DFT results

Pd2Si (P-62m), (10-10) surface, 11.1 Å film by LDA → work function φ 5.08 eV [lab value: Pd2Si (P-62m): work function 5.1 eV]
ditantalum pentoxide (Pbam), neutral point defect V_O (site 1 of 3), O-rich case, periodic cell with 28 atoms by AM05 (remark: doubtful: it includes the strain energy of another functional's geometry) → defect formation energy 6.27 eV
Sn2Pt2Se3S5, sheet by rev-vdW-DF2 → mixing enthalpy ΔH_mix with respect to SnPtS4 and SnPtSe4 in the same 2D structure 13.44 meV per atom
L12 Au3Ni(111), 4.6 Å thick by EAM (force field) → surface energy per unit area 1.03 J/m2
ScInGa2O6 (P-3m1), (10-10) surface, 8.6 Å film by PBE → VBM depth below vacuum 6.42 eV
AgNaLi2S2 (P-4m2) by LDA → highest Γ-point phonon frequency of the simulation cell 366.4 cm-1, ΔH_mix relative to LiAgS (F-43m) and LiNaS (F-43m) 5.335 meV per atom
4H-carborundum(10-10) (P6_3mc), 5.3-Å-thick slab passivated with hydrogen by PBEsol → VBM depth below vacuum 5.08 eV
Mn2PdNi (P4/mmm), (110) surface, 8.1 Å film by PBEsol → total magnetic moment per atom 2.18 μ_B/atom
diarsenic triselenide (P2_1/c), sheet, number of layers: 1 by LDA → VBM depth below vacuum 5.45 eV
MgAl2Si2 (P-3m1), (11-20) surface, 4.1 Å film by PBEsol → average nearest-neighbor distance 2.532 Å, vertical distance between the film's topmost and bottommost nuclei 2.457 Å, min. internuclear distance 2.484 Å
In2SeS (R3m) by rev-vdW-DF2 → electron effective mass m* 0.10 m0
SnSi7(010) (Cmm2), 9.5-Å-thick slab passivated with hydrogen by PBEsol → conduction band minimum below the vacuum level 3.89 eV
SnSi2 (I-4m2) by GFN1-xTB (tight binding) → atomic volume 25.1 Å^3/atom
NbTaY2O8 (Immm) by HSE06 → calculated bandgap 3.76 eV
CuYAs2(100) (P4/nmm), 7.7 Å thick by r2SCAN → average nearest-neighbor distance 2.533 Å, vertical distance between the film's topmost and bottommost nuclei 6.445 Å, min. internuclear distance 2.331 Å
Cd3Al2SnO8 (Cm) by PBE0@PBE → calculated bandgap 2.92 eV
B2NP(11-20) (R3m), 7.3 Å thick by HSE06 → calculated minimum direct band gap 1.825 eV
rock-salt baria (Fm-3m) by LDA → calculated bandgap 1.89 eV [lab value: band gap 4.2 eV (single crystal)]
Al2PAs (R3m), (11-20) surface, 7.9 Å film by PBEsol → average nearest-neighbor distance 2.367 Å, vertical distance between the film's topmost and bottommost nuclei 6.580 Å, min. internuclear distance 2.331 Å
MoReCr2O12 (Pm) by rev-vdW-DF2 → enthalpy of formation -1.73 eV atom⁻¹
CSi3 (P-4m2), point defect As_C, As doping level: 25% by GFN1-xTB (tight binding) → electronic density of states near the Fermi level (within about 0.4 eV) 0.170 states/eV per atom
lanthanum yttriate (P-3m1), point defect P_O (next to 4 Y), 1 out of 18 by LDA → unit-cell parameter a 3.826 Å, length of lattice vector c 11.82 Å, mean dopant-site bond length (CN = 4) 2.637 Å, per-atom volume change ΔV/V0 5.383 %
Ga3PAs2(10-10) (P6_3mc), 6.8 Å thick by PBEsol → surface energy per unit area 0.62 J/m2
WMo3Se5Te3 (P3m1) by vdW-DF-C09 → calculated widest DOS gap near the Fermi level EF 0.370 eV, calculated HOMO-LUMO energy gap ΔEHL 0.370 eV